Computed values

We ran r2SCAN meta-GGA on UAlB4 (No. 65) and found that its maximum local moment m_max is 1.50 μB, its magnetic polarization J is 0.00 T, its absolute spin polarisation at the Fermi level is 0.0 % and its FM stabilisation energy against the most favourable competing order is -35 meV per magnetic atom.
We ran r2SCAN+U on Cs2NiPdF6 (I4/mmm) and found that its calculated electronic band gap is 1.67 eV.
We ran HSE06 hybrid DFT on Rb2MoS3 (No. 63) and found that its calculated direct band gap is 1.27 eV.
We ran r2SCAN meta-GGA on Y2Os3Al (No. 194) and found that its maximum local moment m_max is 0.46 μB, its magnetic polarization J is 0.13 T, its absolute spin polarisation at the Fermi level is 36 % and its FM stabilisation energy against the most favourable competing order is 4 meV per magnetic atom.
We ran the RPA on formation and cohesion (on PBEsol's orbitals) on Li5Ca3MnN6 (P31m) (remark: from α-Mn) and found that its compound formation energy from RPA total energies is -0.63 eV/atom.
When Zr2BS (R-3m) is calculated with r2SCAN meta-GGA, the total magnetic moment per atom is 0.00 Bohr magnetons per atom.
We ran DFT (PBE) on Li2CrAs2 (No. 122) and found that its formation energy is -0.33 eV/atom.
When zircon-type ScAsO4 (No. 141) is calculated with HSE06 hybrid DFT, the volume per atom is 11.5 Å³/atom.